DFT results

## manganese tungstate (MnWO₄) in P2/c
r2SCAN, with HSE06's ε∞ results
static k value: 15.5
measured: static permittivity = 19.3 (298 K, component 11, at 5 to 500 kHz)